With r2SCAN+rVV10, we obtain for a vacuum-separated HfO₂ (-111) slab containing 5 cation layers and constructed from the monoclinic structure (space group P21/c) (NH₃ adsorbed on both faces, 1 per 44 Å² on each) (remark: not checked against measurements) an effective coordination number (ECN) in cation layer 1 from the surface, top and bottom averaged of 6.2, an effective coordination number (ECN) in cation layer 2 from the surface, top and bottom averaged of 6.8 and an effective coordination number (ECN) in cation layer 3 from the surface, top and bottom averaged of 6.8.

Calculations on a cubic-derived (Fm-3m) ZrO₂ (111) film with 3 layers of metal ions and vacuum on both sides (bare slab, symmetry preserved) with r2SCAN+rVV10 (remark: not checked against measurements; keeps its phase only while its symmetry is held) yield an effective coordination number (ECN) in cation layer 1 from the surface, top and bottom averaged of 7.0 and an effective coordination number (ECN) in cation layer 2 from the surface, top and bottom averaged of 8.0.

With r2SCAN+rVV10, we obtain for a free-standing (001) film of 7 cation layers cut from polar orthorhombic (Pca21) Hf0.5Zr0.5O2 (polar axis c, Hf and Zr in alternate planes, bare, faces named by its polarization as cut) (remark: not checked against measurements; the film left that phase as it relaxed, and what it became depends on the search) an effective co-ordination number of cation layer 1, counting inwards from the face with positive bound polarisation charge of 4.8, an effective co-ordination number of cation layer 2, counting inwards from the face with positive bound polarisation charge of 5.7, an effective co-ordination number of cation layer 3, counting inwards from the face with positive bound polarisation charge of 5.9, an effective co-ordination number of cation layer 4, counting inwards from the face with positive bound polarisation charge of 6.4, an effective co-ordination number of cation layer 5, counting inwards from the face with positive bound polarisation charge of 6.5 and an effective co-ordination number of cation layer 6, counting inwards from the face with positive bound polarisation charge of 6.2.

With r2SCAN+rVV10, we obtain for a free-standing α-Al₂O₃(10-10) slab (corundum, R-3c) with 8 cation layers (pristine surface, indexed using lattice parameters 4.8, 4.8 and 13.0 Å) (remark: not checked against measurements) an effective coordination number (ECN) in cation layer 1 from the surface, top and bottom averaged of 3.8, an effective coordination number (ECN) in cation layer 2 from the surface, top and bottom averaged of 4.9, an effective coordination number (ECN) in cation layer 3 from the surface, top and bottom averaged of 5.5 and an effective coordination number (ECN) in cation layer 4 from the surface, top and bottom averaged of 5.7.